Computed values

| formula | symmetry | system | theory | electron affinity [eV] |
|---|---|---|---|---|
| cobalt indium tin sulfide (Co3InSnS2) | No. 166 | (01-12) surface, S-terminated, with 2 Co beneath, from the bulk band edges | DFT (r2SCAN) | 5.07 |
| NaS2 | I-42d | (110) surface, ending in S over 2 S, from the bulk band edges | DFT (r2SCAN) | 3.74 |
| SrHgGeSe4 | No. 40 | (110) surface, terminated by 2 Se, with 2 Se and Hg beneath, from the bulk band edges | r²SCAN+rVV10 | 4.17 |
| kesterite Cu2ZnSnS4 | - | (110) surface, CuSnS2-terminated, with S beneath, from the bulk band edges | hybrid DFT (HSE06) | 4.29 |
| barium bismuth sulfide (BaBi2S4) | No. 63 | (001) surface, BaS-terminated, with S beneath, from the bulk band edges | r²SCAN+rVV10 | 3.39 |
| PtB2S4O16 | No. 2 | (-111) surface, terminated by O (out of BO), with O, B (out of BO) and 4 O beneath, from the bulk band edges | r²SCAN+rVV10 | 4.58 |
| aluminum telluride (Al2Te5) | No. 12 | (001) surface, terminated by half a layer of Te, with Te and AlTe beneath, from the bulk band edges | hybrid DFT (HSE06) | 3.87 |
| barium manganese oxide (Ba4Mn3O10) | No. 64 | (001) surface, terminated by half a layer of O, with BaMnO2, Ba, 2 O, Mn, 2 O, Ba, BaMnO2, 2 O and Mn beneath, from the bulk band edges | hybrid DFT (HSE06) | 2.89 |